{"formula": "amorphous InGaO_x (In/Ga = 2/1)", "case": "Ga atom (bonded to 4 O; 3.94 Å from the defect) at an O vacancy (charge +2; the missing O was bonded to 4 In; nearest metals In at 1.8 Å, In at 2.3 Å, In at 2.5 Å, In at 2.8 Å and Ga at 3.5 Å)", "xc": "LAK on r²SCAN geometries", "remark": "such values missed their lab check; a learned potential made the glass; includes a lasting rearrangement of the glass", "quadrupole coupling C_Q of ⁷¹Ga [MHz]": 22.7}
{"formula": "amorphous InGaZnO_x (In/Ga/Zn molar ratio 1/4/1)", "case": "Ga atom (bonded to 4 O; 3.33 Å from the defect) at an O vacancy holding one H (charge +1; as H on metal; the missing O was bonded to 3 Ga and 1 Zn; nearest metals Ga at 1.8 Å, Ga at 2.0 Å, Ga at 2.4 Å, Zn at 2.6 Å and Ga at 3.6 Å)", "xc": "LAK on r²SCAN geometries", "remark": "such values missed their lab check; a learned potential made the glass", "quadrupole coupling C_Q of ⁷¹Ga [MHz]": 11.2}